Q: What does r2SCAN give for Co2Ni3Si3V4 (Amm2)?
A: The net moment is 0.05 μB/atom.

Task: estimate the r2SCAN result for Al3Cs4NiO8 (P-4).
Answer: energy of formation -2.35 eV/atom

Task: estimate the PBE result for orthorhombic sodium hydroxide.
Answer: shear modulus 14.4 GPa and Young's modulus 35 GPa

Q: What does r2SCAN give for Fe6Ge2Sn4Y (P6/mmm)?
A: The net moment is 0.00 μB/atom.

Q: What does r2SCAN+U give for CoF6K2Li (Fm-3m)?
A: The volume is 12.5 Å³/atom.

Task: estimate the r2SCAN result for sodium yttrium carbonate (NaY(CO3)2) (P63/m).
Answer: density 3.20 g/cm³, energy above competing phases 28 meV/atom and cohesive energy 6.00 eV/atom

Q: What does PBEsol, harmonic give for CaN4Si2Sr (I-4)?
A: The lowest optical phonon at Γ (negative if imaginary) by PBEsol is 152 cm⁻¹, the highest phonon at Γ without the LO shift by PBEsol is 902 cm⁻¹, the lowest phonon among the waves that double the cell (negative if imaginary) by PBEsol is -49 cm⁻¹, the most imaginary phonon (negative, or 0 if there is none) by PBEsol is -49 cm⁻¹ and the top of the phonon spectrum by PBEsol is 985 cm⁻¹.

Task: estimate the r2SCAN result for LiO3Pa (Pmmn).
Answer: shear modulus 75 GPa and Young's modulus 198 GPa

Q: What does r2SCAN+rVV10 give for AsCsSn (P63mc)?
A: The density is 5.13 g/cm³ and the cohesive energy is 2.94 eV/atom.

Q: What does r2SCAN give for Cu4O8Rb3 (P-1) (species: CO2)?
A: The energy given off on taking up CO2 is 1.43 eV per molecule and the mass that the first step takes up as CO2 is 10.3 %.

Task: estimate the r2SCAN result for H2LaNRu (P4/mmm).
Answer: density 7.65 g/cm³, cohesive energy 4.63 eV/atom and states at Fermi level 0.383 per eV per atom

Task: estimate the PBE result for B10Er3V2 (P6/mmm).
Answer: energy of formation -0.68 eV/atom

Task: estimate the r2SCAN result for Cu3Mg2Mn (R-3m).
Answer: volume 15.0 Å³/atom

Q: What does r2SCAN+U give for CoLiO8S2 (C2/m)?
A: The energy of formation is -1.61 eV/atom.

Q: What does PBE give for PReTcV (I-4)?
A: The density is 11.27 g/cm³, the energy above competing phases is 31 meV/atom, the cohesive energy is 6.36 eV/atom and the states at Fermi level is 0.67 per eV per atom.

Task: estimate the r2SCAN result for CuN5Nb4 (P-6m2) (nonmagnetic calculation).
Answer: density 7.45 g/cm³, cohesive energy 6.33 eV/atom and states at Fermi level 0.749 per eV per atom

Task: estimate the r2SCAN result for NiCoAl2S4 (I-4).
Answer: energy of formation -0.85 eV/atom

Task: estimate the r2SCAN+U+rVV10 result for Cl14Co3Tl8 (C2).
Answer: density 5.79 g/cm³ and energy above competing phases 38 meV/atom

Task: estimate the r2SCAN result for Na4Se4Sn (P-421c).
Answer: energy of formation -1.10 eV/atom

Q: What does r2SCAN give for Fe2Ga5 (P4/mbm)?
A: The net moment is 0.00 μB/atom.

Q: What does r2SCAN+rVV10 give for CuGaO3 (R-3)?
A: The density is 6.33 g/cm³, the energy above competing phases is 65 meV/atom and the cohesive energy is 4.49 eV/atom.

Task: estimate the r2SCAN result for BBaCuLaO5 (P4bm).
Answer: largest atomic moment 0.51 μB and magnetisation 0.00 T

Task: estimate the r2SCANh result for LuO8RbW2 (C2/c).
Answer: calculated least direct gap 4.86 eV, calculated band gap with spin-orbit coupling 4.83 eV, density 8.04 g/cm³ and energy above competing phases -35 meV/atom

Q: What does PBE give for BaTcSi (P4/nmm)?
A: The energy of formation is -0.30 eV/atom.